Calculated properties

Q: What does LAK with a full core hole on r²SCAN geometries give for an O atom (neighbours Zn at 1.91 Å (which has 4 O), Zn at 2.01 Å (5 O), Zn at 2.06 Å (4 O), In at 2.12 Å (6 O)) in indium zinc oxide (amorphous, 1 In per 2 Zn) (defect-free, quenched sample 7, 1 eV broadening, energy scale calibrated to ZnO's measured peak) (remark: such values missed their lab check; a learned potential made the glass)?
A: The O K-edge absorption threshold (taken at a cross-section of 0.25 Mb) is 531.83 eV, the center of gravity of the O K-edge absorption from 528 to 548 eV is 538.80 eV, the position of the 1st of 5 absorption peaks at the O K edge is 533.5 eV, the O K-edge absorption peak energy (2nd of 5 peaks) is 535.5 eV, the photon energy at the 3rd of 5 O K-edge absorption maxima is 537.1 eV and the E_peak (O K-edge XAS, peak 4 of 5) is 543.4 eV.

Task: estimate the r²SCAN with half a core hole result for a hydroxyl's O at interstitial H (charge +1) in amorphous In-Ga-Zn oxide (In:Ga:Zn = 3:2:1) (remark: such values missed their lab check; a learned potential made the glass; some sites include a lasting rearrangement of the glass).
Answer: ⟨E_onset⟩ of O K-edge XAS over the 8 sites bound to 2 In and 1 Ga (σ = 0.25 Mb, 1 eV smearing, energy scale set by the measured ZnO peak) 533.63 eV, ⟨E_onset⟩ of O K-edge XAS over the 4 sites bound to 2 In and 1 Zn (σ = 0.25 Mb, 1 eV smearing, energy scale set by the measured ZnO peak) 533.17 eV, ⟨E_onset⟩ of O K-edge XAS over the 5 sites bound to 1 In and 1 Ga (σ = 0.25 Mb, 1 eV smearing, energy scale set by the measured ZnO peak) 533.71 eV, spectral center of mass of the oxygen K-edge XAS within 528–548 eV, after 1 eV broadening and alignment to the measured ZnO peak, mean over 32 sites 540.07 eV, min E_centroid across 32 sites for O K-edge XAS (528–548 eV, 1 eV broadening, calibrated on the measured ZnO peak) 539.67 eV and center of gravity of the O K-edge absorption spectrum between 528 and 548 eV (broadened by 1 eV, calibrated against the measured peak of ZnO, highest of 32 sites) 540.67 eV

Task: estimate the r²SCAN with a full core hole result for an O atom (of a hydroxyl; neighbours In at 2.27 Å (which has 5 O), In at 2.28 Å (5 O), In at 2.29 Å (6 O); H at 0.967 Å; 0.97 Å from the defect) at interstitial H (charge +1; as a hydroxyl; nearest metals In at 2.5 Å, Ga at 2.6 Å, In at 2.7 Å, In at 2.7 Å and In at 2.7 Å) in amorphous In-Ga-Zn oxide (In:Ga:Zn = 3:1:1) (1 eV broadening, energy scale calibrated to ZnO's measured peak) (remark: such values missed their lab check; a learned potential made the glass).
Answer: O K-edge absorption threshold (taken at a cross-section of 0.25 Mb) 532.99 eV, center of gravity of the O K-edge absorption from 528 to 548 eV 539.24 eV, position of the 1st of 3 absorption peaks at the O K edge 534.8 eV, O K-edge absorption peak energy (2nd of 3 peaks) 538.8 eV and photon energy at the 3rd of 3 O K-edge absorption maxima 542.7 eV

Task: estimate the r²SCAN with half a core hole result for an O atom (neighbours Ga at 1.92 Å (which has 5 O), Zn at 1.94 Å (4 O), In at 2.10 Å (6 O)) in amorphous In-Ga-Zn oxide (In:Ga:Zn = 2:1:3) (defect-free, quenched sample 1, 1 eV broadening, energy scale calibrated to ZnO's measured peak) (remark: such values missed their lab check; a learned potential made the glass).
Answer: O K-edge absorption threshold (taken at a cross-section of 0.25 Mb) 531.61 eV, center of gravity of the O K-edge absorption from 528 to 548 eV 538.76 eV, position of the 1st of 3 absorption peaks at the O K edge 534.5 eV, O K-edge absorption peak energy (2nd of 3 peaks) 540.3 eV and photon energy at the 3rd of 3 O K-edge absorption maxima 543.0 eV

Q: What does LAK with a full core hole on r²SCAN geometries give for an O atom (neighbours Ga at 1.91 Å (which has 6 O), In at 2.06 Å (5 O), In at 2.12 Å (6 O)) in indium gallium oxide (amorphous, 2 In per 1 Ga) (defect-free, quenched sample 5, 1 eV broadening, energy scale calibrated to ZnO's measured peak) (remark: such values missed their lab check; a learned potential made the glass)?
A: The O K-edge absorption threshold (taken at a cross-section of 0.25 Mb) is 531.71 eV, the center of gravity of the O K-edge absorption from 528 to 548 eV is 538.65 eV, the position of the 1st of 4 absorption peaks at the O K edge is 535.2 eV, the O K-edge absorption peak energy (2nd of 4 peaks) is 536.8 eV, the photon energy at the 3rd of 4 O K-edge absorption maxima is 540.0 eV and the E_peak (O K-edge XAS, peak 4 of 4) is 544.8 eV.

Task: estimate the r²SCAN with half a core hole result for an O atom (of a hydroxyl; neighbours Zn at 2.02 Å (which has 4 O), Ga at 2.03 Å (5 O), In at 2.30 Å (6 O); H at 0.971 Å; 0.97 Å from the defect) at interstitial H (charge +1; as a hydroxyl; nearest metals Ga at 2.4 Å, In at 2.5 Å, Ga at 2.5 Å, Zn at 2.6 Å and Ga at 2.9 Å) in a-In–Ga–Zn–O with cation ratio In:Ga:Zn = 2:2:1 (1 eV broadening, energy scale calibrated to ZnO's measured peak) (remark: such values missed their lab check; a learned potential made the glass).
Answer: O K-edge absorption threshold (taken at a cross-section of 0.25 Mb) 534.36 eV, center of gravity of the O K-edge absorption from 528 to 548 eV 539.99 eV, position of the 1st of 4 absorption peaks at the O K edge 537.7 eV, O K-edge absorption peak energy (2nd of 4 peaks) 539.8 eV, photon energy at the 3rd of 4 O K-edge absorption maxima 543.0 eV and E_peak (O K-edge XAS, peak 4 of 4) 546.8 eV

Q: What does r²SCAN with a full core hole give for an O atom (neighbours Ga at 1.83 Å (which has 4 O), In at 2.09 Å (5 O), In at 2.19 Å (5 O)) in low-density a-InGaZnO4 (ρ = 5.53 g/cm³) (defect-free, quenched sample 5, 1 eV broadening, energy scale calibrated to ZnO's measured peak) (remark: such values missed their lab check; a learned potential made the glass)?
A: The O K-edge absorption threshold (taken at a cross-section of 0.25 Mb) is 531.74 eV, the center of gravity of the O K-edge absorption from 528 to 548 eV is 538.46 eV, the position of the 1st of 3 absorption peaks at the O K edge is 533.4 eV, the O K-edge absorption peak energy (2nd of 3 peaks) is 537.2 eV and the photon energy at the 3rd of 3 O K-edge absorption maxima is 545.3 eV.

Task: estimate the r²SCAN with a full core hole result for an O atom (neighbours In at 2.12 Å (which has 6 O), In at 2.18 Å (6 O), In at 2.20 Å (6 O), In at 2.30 Å (6 O)) in amorphous In-Ga-Zn oxide (In:Ga:Zn = 10:1:1) (defect-free, quenched sample 7, 1 eV broadening, energy scale calibrated to ZnO's measured peak) (remark: such values missed their lab check; a learned potential made the glass).
Answer: O K-edge absorption threshold (taken at a cross-section of 0.25 Mb) 531.73 eV, center of gravity of the O K-edge absorption from 528 to 548 eV 538.23 eV, position of the 1st of 3 absorption peaks at the O K edge 533.4 eV, O K-edge absorption peak energy (2nd of 3 peaks) 538.7 eV and photon energy at the 3rd of 3 O K-edge absorption maxima 544.5 eV

Q: What does r²SCAN with a full core hole give for an O atom (neighbours Ga at 1.84 Å (which has 4 O), Ga at 1.90 Å (5 O), Ga at 1.91 Å (3 O); 2.96 Å from the defect) at an O vacancy (charge 0; the missing O was bonded to 1 In and 2 Ga; nearest metals Ga at 1.3 Å, Ga at 1.7 Å, In at 2.5 Å, Ga at 3.1 Å and Ga at 3.4 Å) in amorphous In-Ga-Zn oxide (In:Ga:Zn = 1:4:1) (1 eV broadening, energy scale calibrated to ZnO's measured peak) (remark: such values missed their lab check; a learned potential made the glass)?
A: The O K-edge absorption threshold (taken at a cross-section of 0.25 Mb) is 532.95 eV, the center of gravity of the O K-edge absorption from 528 to 548 eV is 538.83 eV, the position of the 1st of 2 absorption peaks at the O K edge is 535.0 eV and the O K-edge absorption peak energy (2nd of 2 peaks) is 538.7 eV.

Q: What does LAK with a full core hole on r²SCAN geometries give for an O atom (neighbours Zn at 1.93 Å (which has 4 O), In at 2.04 Å (5 O), In at 2.20 Å (6 O)) in a-In–Ga–Zn–O with cation ratio In:Ga:Zn = 2:1:2 (defect-free, quenched sample 6, 1 eV broadening, energy scale calibrated to ZnO's measured peak) (remark: such values missed their lab check; a learned potential made the glass)?
A: The O K-edge absorption threshold (taken at a cross-section of 0.25 Mb) is 531.15 eV, the center of gravity of the O K-edge absorption from 528 to 548 eV is 538.24 eV, the position of the 1st of 5 absorption peaks at the O K edge is 532.9 eV, the O K-edge absorption peak energy (2nd of 5 peaks) is 535.1 eV, the photon energy at the 3rd of 5 O K-edge absorption maxima is 539.6 eV and the E_peak (O K-edge XAS, peak 4 of 5) is 542.9 eV.

Task: estimate the LAK with a full core hole on r²SCAN geometries result for an O atom (neighbours Ga at 1.83 Å (which has 4 O), Ga at 1.88 Å (4 O), Zn at 2.02 Å (4 O)) in amorphous In-Ga-Zn oxide (In:Ga:Zn = 1:3:2) (defect-free, quenched sample 5, 1 eV broadening, energy scale calibrated to ZnO's measured peak) (remark: such values missed their lab check; a learned potential made the glass).
Answer: O K-edge absorption threshold (taken at a cross-section of 0.25 Mb) 532.53 eV, center of gravity of the O K-edge absorption from 528 to 548 eV 538.74 eV, position of the 1st of 4 absorption peaks at the O K edge 534.5 eV, O K-edge absorption peak energy (2nd of 4 peaks) 536.9 eV, photon energy at the 3rd of 4 O K-edge absorption maxima 543.7 eV and E_peak (O K-edge XAS, peak 4 of 4) 546.6 eV

Q: What does LAK with a full core hole on r²SCAN geometries give for an O atom (neighbours Ga at 1.86 Å (which has 4 O), In at 2.09 Å (5 O), In at 2.13 Å (5 O)) in amorphous In-Ga-Zn oxide (In:Ga:Zn = 3:1:2) (defect-free, quenched sample 5, 1 eV broadening, energy scale calibrated to ZnO's measured peak) (remark: such values missed their lab check; a learned potential made the glass)?
A: The O K-edge absorption threshold (taken at a cross-section of 0.25 Mb) is 531.72 eV, the center of gravity of the O K-edge absorption from 528 to 548 eV is 538.46 eV, the position of the 1st of 3 absorption peaks at the O K edge is 534.6 eV, the O K-edge absorption peak energy (2nd of 3 peaks) is 537.6 eV and the photon energy at the 3rd of 3 O K-edge absorption maxima is 540.3 eV.

Task: estimate the r²SCAN with a full core hole result for an O atom (neighbours Ga at 1.87 Å (which has 4 O), Zn at 1.97 Å (4 O), Zn at 2.03 Å (4 O), Zn at 2.43 Å (5 O); 2.29 Å from the defect) at an O vacancy (charge +2; the missing O was bonded to 1 Ga and 2 Zn; nearest metals Zn at 2.0 Å, Ga at 2.0 Å, Zn at 2.2 Å, Ga at 3.2 Å and Zn at 3.2 Å) in gallium zinc oxide (amorphous, 1 Ga per 2 Zn) (1 eV broadening, energy scale calibrated to ZnO's measured peak) (remark: such values missed their lab check; a learned potential made the glass; includes a lasting rearrangement of the glass).
Answer: O K-edge absorption threshold (taken at a cross-section of 0.25 Mb) 532.09 eV, center of gravity of the O K-edge absorption from 528 to 548 eV 538.13 eV, position of the 1st of 2 absorption peaks at the O K edge 533.9 eV and O K-edge absorption peak energy (2nd of 2 peaks) 539.3 eV

Task: estimate the LAK with a full core hole on r²SCAN geometries result for a hydroxyl's O at interstitial H (charge +1) in a-In–Ga–Zn–O with cation ratio In:Ga:Zn = 1:1:2 (remark: such values missed their lab check; a learned potential made the glass; some sites include a lasting rearrangement of the glass).
Answer: O K-edge XAS onset energy averaged over 34 sites (at a cross section of 0.25 Mb, broadened by 1 eV, aligned to the experimental ZnO peak) 533.45 eV, 34-site minimum of the O K-shell photoabsorption threshold Eth (0.25 Mb crossing, 1 eV smearing, calibrated to the experimental ZnO peak position) 532.64 eV, onset energy E_onset of the O K absorption edge at 0.25 Mb (largest of 34 site values, 1 eV broadening, calibrated against the measured ZnO peak) 534.36 eV, O K-edge NEXAFS onset scatter (1σ, N = 34 sites) 0.46 eV, ⟨E_onset⟩ of O K-edge XAS over the 4 sites bound to 1 Ga and 1 Zn (σ = 0.25 Mb, 1 eV smearing, energy scale set by the measured ZnO peak) 533.79 eV and ⟨E_onset⟩ of O K-edge XAS over the 7 sites bound to 2 In and 1 Zn (σ = 0.25 Mb, 1 eV smearing, energy scale set by the measured ZnO peak) 533.22 eV

Q: What does r²SCAN with a full core hole give for an O atom (neighbours Zn at 1.89 Å (which has 4 O), Zn at 1.94 Å (4 O), Zn at 1.95 Å (4 O)) in a-In–Ga–Zn–O with cation ratio In:Ga:Zn = 1:1:4 (defect-free, quenched sample 6, 1 eV broadening, energy scale calibrated to ZnO's measured peak) (remark: such values missed their lab check; a learned potential made the glass)?
A: The O K-edge absorption threshold (taken at a cross-section of 0.25 Mb) is 531.63 eV, the center of gravity of the O K-edge absorption from 528 to 548 eV is 538.66 eV, the position of the 1st of 4 absorption peaks at the O K edge is 533.5 eV, the O K-edge absorption peak energy (2nd of 4 peaks) is 536.3 eV, the photon energy at the 3rd of 4 O K-edge absorption maxima is 541.2 eV and the E_peak (O K-edge XAS, peak 4 of 4) is 546.9 eV.

Q: What does LAK with a full core hole on r²SCAN geometries give for an O atom (neighbours Ga at 1.86 Å (which has 5 O), Ga at 1.90 Å (5 O), In at 2.09 Å (5 O)) in indium gallium oxide (amorphous, 1 In per 2 Ga) (defect-free, quenched sample 8, 1 eV broadening, energy scale calibrated to ZnO's measured peak) (remark: such values missed their lab check; a learned potential made the glass)?
A: The O K-edge absorption threshold (taken at a cross-section of 0.25 Mb) is 532.37 eV, the center of gravity of the O K-edge absorption from 528 to 548 eV is 538.99 eV, the position of the 1st of 5 absorption peaks at the O K edge is 534.1 eV, the O K-edge absorption peak energy (2nd of 5 peaks) is 537.1 eV, the photon energy at the 3rd of 5 O K-edge absorption maxima is 540.3 eV and the E_peak (O K-edge XAS, peak 4 of 5) is 542.7 eV.

Q: What does r²SCAN with half a core hole give for an O atom (neighbours Zn at 1.85 Å (which has 3 O), Ga at 1.96 Å (5 O), Zn at 1.98 Å (4 O), Zn at 2.10 Å (4 O); 3.27 Å from the defect) at an O vacancy (charge 0; the missing O was bonded to 4 Zn; nearest metals Zn at 1.6 Å, Zn at 1.8 Å, Zn at 1.9 Å, Zn at 2.6 Å and Ga at 3.5 Å) in a-In–Ga–Zn–O with cation ratio In:Ga:Zn = 1:3:6 (1 eV broadening, energy scale calibrated to ZnO's measured peak) (remark: such values missed their lab check; a learned potential made the glass)?
A: The O K-edge absorption threshold (taken at a cross-section of 0.25 Mb) is 531.87 eV, the center of gravity of the O K-edge absorption from 528 to 548 eV is 539.53 eV, the position of the 1st of 3 absorption peaks at the O K edge is 535.2 eV, the O K-edge absorption peak energy (2nd of 3 peaks) is 540.4 eV and the photon energy at the 3rd of 3 O K-edge absorption maxima is 544.7 eV.

Task: estimate the LAK with a full core hole on r²SCAN geometries result for an O atom (neighbours In at 2.10 Å (which has 6 O), In at 2.15 Å (5 O), In at 2.15 Å (6 O), In at 2.34 Å (6 O)) in indium zinc oxide (amorphous, 5 In per 1 Zn) (defect-free, quenched sample 4, 1 eV broadening, energy scale calibrated to ZnO's measured peak) (remark: such values missed their lab check; a learned potential made the glass).
Answer: O K-edge absorption threshold (taken at a cross-section of 0.25 Mb) 531.87 eV, center of gravity of the O K-edge absorption from 528 to 548 eV 538.19 eV, position of the 1st of 3 absorption peaks at the O K edge 534.3 eV, O K-edge absorption peak energy (2nd of 3 peaks) 538.6 eV and photon energy at the 3rd of 3 O K-edge absorption maxima 540.4 eV

Task: estimate the LAK with a full core hole on r²SCAN geometries result for an O atom (neighbours Ga at 1.85 Å (which has 4 O), Ga at 1.87 Å (4 O), Zn at 2.00 Å (4 O)) in gallium zinc oxide (amorphous, 5 Ga per 1 Zn) (defect-free, quenched sample 7, 1 eV broadening, energy scale calibrated to ZnO's measured peak) (remark: such values missed their lab check; a learned potential made the glass).
Answer: O K-edge absorption threshold (taken at a cross-section of 0.25 Mb) 532.75 eV, center of gravity of the O K-edge absorption from 528 to 548 eV 538.40 eV, position of the 1st of 2 absorption peaks at the O K edge 535.8 eV and O K-edge absorption peak energy (2nd of 2 peaks) 539.0 eV

Q: What does r²SCAN with a full core hole give for an O atom (of a hydroxyl; neighbours In at 2.17 Å (which has 6 O), In at 2.21 Å (5 O), In at 2.38 Å (6 O); H at 0.971 Å; 0.97 Å from the defect) at interstitial H (charge +1; as a hydroxyl; nearest metals In at 2.7 Å, In at 2.7 Å, In at 2.7 Å, In at 3.2 Å and In at 3.8 Å) in In2O3 (amorphous) (1 eV broadening, energy scale calibrated to ZnO's measured peak) (remark: such values missed their lab check; a learned potential made the glass; the structure isn't a minimum in HSE06)?
A: The O K-edge absorption threshold (taken at a cross-section of 0.25 Mb) is 533.64 eV, the center of gravity of the O K-edge absorption from 528 to 548 eV is 539.28 eV, the position of the 1st of 3 absorption peaks at the O K edge is 535.7 eV, the O K-edge absorption peak energy (2nd of 3 peaks) is 539.3 eV and the photon energy at the 3rd of 3 O K-edge absorption maxima is 544.4 eV.

Q: What does r²SCAN with a full core hole give for an O atom (neighbours Ga at 1.82 Å (which has 4 O), Ga at 1.93 Å (5 O), Zn at 1.97 Å (4 O)) in gallium zinc oxide (amorphous, 1 Ga per 1 Zn) (defect-free, quenched sample 6, 1 eV broadening, energy scale calibrated to ZnO's measured peak) (remark: such values missed their lab check; a learned potential made the glass)?
A: The O K-edge absorption threshold (taken at a cross-section of 0.25 Mb) is 532.30 eV, the center of gravity of the O K-edge absorption from 528 to 548 eV is 538.89 eV, the position of the 1st of 4 absorption peaks at the O K edge is 534.2 eV, the O K-edge absorption peak energy (2nd of 4 peaks) is 536.3 eV, the photon energy at the 3rd of 4 O K-edge absorption maxima is 538.6 eV and the E_peak (O K-edge XAS, peak 4 of 4) is 543.0 eV.

Task: estimate the r²SCAN with a full core hole result for an O atom (neighbours Ga at 1.91 Å (which has 5 O), In at 2.09 Å (6 O), In at 2.11 Å (5 O)) in indium gallium oxide (amorphous, 1 In per 1 Ga) (defect-free, quenched sample 5, 1 eV broadening, energy scale calibrated to ZnO's measured peak) (remark: such values missed their lab check; a learned potential made the glass).
Answer: O K-edge absorption threshold (taken at a cross-section of 0.25 Mb) 531.57 eV, center of gravity of the O K-edge absorption from 528 to 548 eV 538.62 eV, position of the 1st of 2 absorption peaks at the O K edge 533.0 eV and O K-edge absorption peak energy (2nd of 2 peaks) 539.9 eV

Q: What does LAK with a full core hole on r²SCAN geometries give for an O atom (neighbours In at 2.14 Å (which has 5 O), In at 2.21 Å (5 O), In at 2.27 Å (5 O), In at 2.31 Å (6 O)) in indium gallium oxide (amorphous, 3 In per 1 Ga) (defect-free, quenched sample 6, 1 eV broadening, energy scale calibrated to ZnO's measured peak) (remark: such values missed their lab check; a learned potential made the glass)?
A: The O K-edge absorption threshold (taken at a cross-section of 0.25 Mb) is 531.17 eV, the center of gravity of the O K-edge absorption from 528 to 548 eV is 538.18 eV, the position of the 1st of 2 absorption peaks at the O K edge is 532.8 eV and the O K-edge absorption peak energy (2nd of 2 peaks) is 537.3 eV.

Q: What does r²SCAN with a full core hole give for an O atom (neighbours In at 2.10 Å (which has 4 O), In at 2.11 Å (5 O), In at 2.17 Å (5 O); 1.89 Å from the defect) at an O vacancy (charge +2; the missing O was bonded to 2 In and 1 Zn; nearest metals In at 2.4 Å, Zn at 2.6 Å, In at 2.8 Å, In at 3.0 Å and In at 3.1 Å) in indium zinc oxide (amorphous, 2 In per 1 Zn) (1 eV broadening, energy scale calibrated to ZnO's measured peak) (remark: such values missed their lab check; a learned potential made the glass)?
A: The O K-edge absorption threshold (taken at a cross-section of 0.25 Mb) is 531.44 eV, the center of gravity of the O K-edge absorption from 528 to 548 eV is 538.30 eV, the position of the 1st of 3 absorption peaks at the O K edge is 533.2 eV, the O K-edge absorption peak energy (2nd of 3 peaks) is 537.2 eV and the photon energy at the 3rd of 3 O K-edge absorption maxima is 546.2 eV.